Computed values

formula & symmetry & case & method & remark & lowest stable charge [e] \\
\hline
baddeleyite-type hafnium oxide & - & Hf-site vacancy & DFT-HSE06 & v_Hf(-4) may not be converged; shallow levels aren't counted & -4 \\
quartz (silica) & P3_221, no. 154 & C replacing Si paired with an interstitial Cu atom & DFT-HSE06 & C_Si–Cu_i(-3) can rearrange into a lower defect; the host may rearrange around C_Si–Cu_i(-3); some electrons of C_Si–Cu_i(-3) may be the host's own; C_Si–Cu_i(-3) may not be converged; C_Si–Cu_i can rearrange into a lower defect; shallow levels aren't counted & -3 \\